DFT results

Mg4Sn3GeSb8 (space group P1) by PET-MAD-S 1.6 (machine-learned potential) => ΔE_f -0.18 eV per atom
C5H4Cl2OS2 (space group C2/c) by SevenNet-0+D3(BJ) (machine-learned potential) => ΔE_f -0.28 eV per atom
Ag7Al (space group Fmmm) by TPSS (remark: doubtful: it includes the strain energy of another functional's geometry) => ΔE_f -0.04 eV per atom
HfTiGe (space group P4/nmm) by SCAN+rVV10 => ΔE_f -0.75 eV per atom
NbNi (space group Pmma) by PBEsol => ΔE_f -0.16 eV per atom; vs observed: NbNi (phase not stated): formation enthalpy -45.2 kJ/mol
Cu2SiSe3 (space group Cm), Cm ordered phase, 50% dissimilar pairs by PET-OMAD-S (machine-learned potential) => ΔE_f -0.19 eV per atom
Ba3PbS4 (space group P4/mmm) by BEEF-vdW => ΔE_f -1.85 eV per atom
LaTlInYSe4 (space group P2/m) by PET-MAD-S 1.6 (machine-learned potential) => ΔE_f -1.60 eV per atom